Formula & Space group & Method & Atomic volume [Å³/atom] \\
\hline
triclinic C$_{16}$H$_{15}$FN$_4$O & P$\bar{1}$ & r²SCAN+rVV10 & 8.8 \\
CrVMoO6 & P42nm & r²SCAN+U & 10.3 \\
Sr2HgO2At2 & C2/m & r²SCAN+rVV10 & 27.0 \\
orthorhombic NaBeVSe$_3$ & Cmcm & r²SCAN & 20.3 \\